First-principles data

Compound  Symmetry  Case  Theory  Result
KNbO3  Pm-3m  +2.4% uniaxial strain along [111], other dimensions held  PET-MAD-S 1.6 (machine-learned potential)  E_strained − E_unstrained 6.142 meV/atom; tension-positive uniaxial stress 6.356 GPa
Ge2Si3C3Sn2  R3m  +1% biaxial strain in the (0001) plane  LDA  E_strained − E_unstrained 2.539 meV/atom; avg. in-plane stress (+ = tension) 2.486 GPa
tetragonal Lu2ScInN4  I-4m2  (110) biaxial strain, ε = -1.5%  RPBE  E_strained − E_unstrained 6.039 meV/atom; avg. in-plane stress (+ = tension) -5.695 GPa
antifluorite Be2C  -  under uniaxial strain of +1.5% in the [110] direction  PBE  E_strained − E_unstrained 2.194 meV/atom; tension-positive uniaxial stress 6.845 GPa
Co3Pd  Imm2  -2% uniaxial strain along [100]  MEAM (force field)  E_strained − E_unstrained 4.822 meV/atom; tension-positive uniaxial stress -6.366 GPa
rhombohedral InGa4P3As2  R3m  under uniaxial strain of +2% in the [0001] direction  GFN1-xTB (tight binding)  E_strained − E_unstrained 3.154 meV/atom; tension-positive uniaxial stress 2.149 GPa
InGaAlP3  P3m1  -2.25% uniaxial strain along [1-100]  RPBE  E_strained − E_unstrained 3.907 meV/atom; tension-positive uniaxial stress -2.381 GPa
trigonal Se  -  under uniaxial strain of -3% in the [1-100] direction  PET-OMAD-S+D3(BJ) (machine-learned potential)  E_strained − E_unstrained 2.127 meV/atom; tension-positive uniaxial stress -1.171 GPa